First-principles data

[SG4] ZrNbWAl9 (Fmm2): calculated E_gap = 0.0 eV
[SOGGA] Y3CuZn2 (P-3m1), on the lattice of Y3AuZn2: calculated E_gap = 0.0 eV